Computed values

Y₄BiAs₂Se (P2/m) | r²SCAN+rVV10 | shear modulus 50.7 GPa | Young's modulus 125 GPa | Poisson ratio 0.23 | density 6.36 g/cm³ | hydrostatic bulk modulus 77.2 GPa | universal anisotropy index 0.74
Pt₃B (P222₁) | DFT (r2SCAN) | states at Fermi level with spin-orbit coupling 0.47 per eV per atom | cohesive energy with spin-orbit coupling 5.61 eV/atom
Ti₄SnC₂Te (P-6m2) | DFT (r2SCAN) | electrons per atom (filled shells, Ti 3d) 2.9 | band centre from the Fermi level (filled shells, Ti 3d) -2.61 eV | electrons per atom (filled shells, Sn 5s) 1.5 | band centre from the Fermi level (filled shells, Sn 5s) -7.65 eV | electrons per atom (filled shells, Sn 5p) 2.9 | band centre from the Fermi level (filled shells, Sn 5p) -3.27 eV
Fr2Tl3Cl5 (C2/m) | r²SCAN+rVV10 | electrons per atom (filled shells, Tl 6s) 1.9 | band centre from the valence band top (filled shells, Tl 6s) -3.32 eV | electrons per atom (filled shells, Tl 6p) 0.8 | electrons per atom (filled shells, Cl 3p) 5.6 | band centre from the valence band top (filled shells, Cl 3p) -1.66 eV